formula & space group & system & method & remark & result \\
\hline
pristine Mo(110) & - & reaction Mo(cht)(CO)3 → Mo(cht)(CO)2* + CO* (Mo(cht)(CO)3 = tricarbonyl(cycloheptatriene)molybdenum) at a full inhibitor layer of 3-hexyne (bound by hexyne → C6H9* + ½ H2; 3.3 per nm²), surface cell area 1.54 nm² & optB88-vdW//r2SCAN+rVV10 & not checked against measurements & ΔE, separated reactants → adsorbed products -0.37 eV \\
4H-SiC & P63mc & O on C's site next to a vacancy of C, 4H polytype, charge -1, spin 1/2, on the hexagonal site of C and the quasi-cubic site of C, about Cs symmetry, nucleus: C with 4 Si at 1.86 to 1.93 Å, 3.91 Å from the atom with the most spin & hybrid DFT (HSE06) & - & smallest-magnitude principal value of the ¹³C hyperfine tensor 13.6 MHz; A(¹³C) principal value (second largest in magnitude) 13.9 MHz; ¹³C hyperfine principal value A$_{zz}$ (largest in magnitude) 14.2 MHz; core contribution to A$_{iso}$(¹³C) 0.35 MHz \\
unsupported (001) nanosheet comprising 2 cationic layers of t-HfO$_{2}$ (P42/nmc) & - & indices based on a 3.6 × 3.6 × 5.2 Å unit cell, F substituted for 2 O per 25 Å² on each face, 2 F per O removed & one-shot HSE06 on r2SCAN+rVV10 orbitals and geometries & not checked against measurements; the film left that phase as it relaxed, and what it became depends on the search; the k-mesh can miss a band edge & E$_{vac}$ − E$_{VBM}$ averaged over both surfaces 8.84 eV; χ (mean of both faces) 2.17 eV; calculated VBM–CBM gap (counting any surface states) 6.67 eV \\
Co(0001) precovered with one monolayer of H in threefold fcc hollows & - & reaction BuSH → SBu* + H* (by S-H scission; BuSH = butanethiol), supercell area 0.84 nm², p$_{gas}$ = 10 Pa & transition-state theory on rev-vdW-DF2//r2SCAN+rVV10 & this method missed its lab check on sticking probabilities; assumes that the H is carried off & common logarithm of the net per-site reaction rate in s⁻¹ at 150 °C, competition from other reactions ignored -5.2; common logarithm of the net per-site reaction rate in s⁻¹ at 250 °C, competition from other reactions ignored -4.4; common logarithm of the net per-site reaction rate in s⁻¹ at 350 °C, competition from other reactions ignored -3.9; common logarithm of the net per-site reaction rate in s⁻¹ at 450 °C, competition from other reactions ignored -3.4 \\